At the r²SCAN level, tetragonal As3 Cd2 Cs1 Mg2 [P4mm, #99] shows an average electron effective mass of 0.28 mₑ. According to r²SCAN, PbSnSTe [R3m] has an average electron effective mass of 0.13 mₑ. According to r²SCAN, orthorhombic As1 B8 P6 Sb1 [Amm2, #38] (-3.6% uniaxial strain along [001], other dimensions held) has an average electron effective mass of 0.29 mₑ. According to r²SCAN, trigonal Be1 Cd3 S1 Se3 [P3m1, #156] has an average electron effective mass of 0.14 mₑ. According to GGA-PBEsol, tetragonal MgWO$_4$ (magnesium tungstate) [I4$_1$/a, #88] has an average electron effective mass of 1.53 mₑ. At the GLLB-SC level, monoclinic Sc$_2$Ge$_2$O$_7$ (scandium pyrogermanate) [C2/m, #12] (at 9 GPa) shows an average electron effective mass of 0.57 mₑ. According to r²SCAN, Cs2AlInC4O12 [P-1] (on the lattice of Cs2AlGaC4O12) (remark: doubtful) has an average electron effective mass of 1.06 mₑ. At the HSE06 level, CoTeCl [C2/m] (remark: doubtful) shows an average electron effective mass of 0.71 mₑ. According to rev-vdW-DF2, monoclinic S1 Se1 Si1 [P2$_1$/c, #14] (+2% uniaxial strain along [001], other dimensions held) has an average electron effective mass of 0.72 mₑ. In experiments on Si3N4 (amorphous), the electron mass is 0.5 m_e (film, approximate value). At the LDA level, willemite-II silicon nitride [I$\bar{4}$3d, #220] (+1.5% biaxial strain in the (001) plane) shows an average electron effective mass of 0.57 mₑ. In the lab, Kr (solid, Fm-3m) shows an electron mass of 0.5 m_e (from Wannier series of methyl iodide impurity, impurity absorption spectra). According to MS2, cubic Kr (krypton) [Fm$\bar{3}$m, #225] has an average electron effective mass of 0.55 mₑ. According to WC, rhombohedral AlH$_3$ (alane) [R$\bar{3}$c, #167] has an average electron effective mass of 0.32 mₑ.